Calculated properties

At the r²SCAN+rVV10 level, Cs3KSe2 in #115 shows a minimum Cs–Se interatomic distance of 3.50 Å and a minimum K–Se interatomic distance of 3.50 Å.
At the r²SCAN+rVV10 level, AlTe8Ti4 in #216 shows a minimum Al–Te interatomic distance of 2.63 Å and a minimum Ti–Te interatomic distance of 2.71 Å.
According to r²SCAN+rVV10, HoBiBr6 in C2 has a minimum Ho–Br interatomic distance of 2.78 Å and a minimum Bi–Br interatomic distance of 2.86 Å.
According to r²SCAN+U, B2Ba2MnO6 in #166 has a minimum B–O interatomic distance of 1.39 Å, a minimum Mn–O interatomic distance of 2.20 Å and a minimum Ba–O interatomic distance of 2.76 Å.
According to r²SCAN, AlFeTi in #63 has a minimum Ti–Fe interatomic distance of 2.49 Å and a minimum Fe–Al interatomic distance of 2.52 Å.
At the r²SCAN+rVV10 level, F2I2Tc in #71 shows a minimum Tc–F interatomic distance of 1.92 Å and a minimum Tc–I interatomic distance of 2.66 Å.
At the r²SCAN level, C5Ni3Sc4 in #12 shows a minimum C–C interatomic distance of 1.35 Å, a minimum Ni–C interatomic distance of 1.76 Å and a minimum Sc–C interatomic distance of 2.16 Å.
At the r²SCAN level, RhPtGa2 in P4/mmm shows a minimum Pt–Ga interatomic distance of 2.66 Å and a minimum Rh–Ga interatomic distance of 2.66 Å.
According to r²SCAN+rVV10, C15H6BrF4N in #2 has a minimum C–H interatomic distance of 1.08 Å, a minimum C–N interatomic distance of 1.16 Å, a minimum C–F interatomic distance of 1.33 Å, a minimum C–C interatomic distance of 1.35 Å and a minimum C–Br interatomic distance of 1.87 Å.
According to r²SCAN+U, Br2F5K3Mn2 in #139 has a minimum Mn–F interatomic distance of 2.07 Å, a minimum Mn–Br interatomic distance of 2.66 Å and a minimum K–F interatomic distance of 2.92 Å.
At the r²SCAN+rVV10 level, BrHSTl2 in #11 shows a minimum H–S interatomic distance of 1.35 Å, a minimum H–Br interatomic distance of 3.04 Å, a minimum Tl–S interatomic distance of 3.07 Å and a minimum Tl–Br interatomic distance of 3.08 Å.
According to r²SCAN+U, Cu2Co3MnO8 in P4332 has a minimum Co–O interatomic distance of 1.91 Å, a minimum Cu–O interatomic distance of 1.91 Å and a minimum Mn–O interatomic distance of 1.92 Å.
According to r²SCAN+rVV10, NdRb2S4Y in #10 has a minimum Y–S interatomic distance of 2.77 Å, a minimum Nd–S interatomic distance of 2.84 Å and a minimum Rb–S interatomic distance of 3.29 Å.
According to r²SCAN+U, Dy3FeO6 in #36 has a minimum Fe–O interatomic distance of 1.88 Å and a minimum Dy–O interatomic distance of 2.20 Å.
At the r²SCAN level, Y2NpO6 in P42/mnm shows a minimum Np–O interatomic distance of 2.07 Å and a minimum Y–O interatomic distance of 2.25 Å.
At the r²SCAN level, CoSn2Y8 in #12 shows a minimum Y–Co interatomic distance of 2.56 Å and a minimum Y–Sn interatomic distance of 3.16 Å.